DFT results

compound & space group & system & method & energy in PBEsol above the mixture of its competing phases [meV per atom] \\
\hline
Ta$_{4}$N$_{5}$ & I4/m, no. 87 & compare: mixture & PBEsol against the same mixture relaxed again & -4 \\
Sr$_{16}$Ge$_{7}$O$_{28}$(CO$_{4}$) & P1, no. 1 & compare: mixture & PBEsol against the same mixture relaxed again & 19 \\
CaCu$_{9}$Ga$_{2}$ & I4$_{1}$/amd, no. 141 & compare: mixture & PBEsol against the same mixture relaxed again & 16 \\
Ti$_{6}$NbRh$_{5}$ & Immm, no. 71 & compare: mixture & PBEsol against the same mixture relaxed again & -32 \\
L12 TiCo3 & Pm-3m & compare: mixture & PBEsol against the same mixture relaxed again & -84 \\
Ta$_{3}$Cr$_{3}$N & Fd$\bar{3}$m, no. 227 & compare: mixture & PBEsol against the same mixture relaxed again & -65 \\